Simulation summary

formula & symmetry & case & functional & result \\
\hline
Cu8SbAs3 & Amm2 & Sn substituting for As (site 1 of 2), 1 in 6 & SevenNet-l3i5 (machine-learned potential) & substitution energy E_sub 0.00 eV \\
Cd2ZnS2Se & Imm2 & (100) surface, 4.1 Å film & WC & valence band maximum below the vacuum level 5.99 eV \\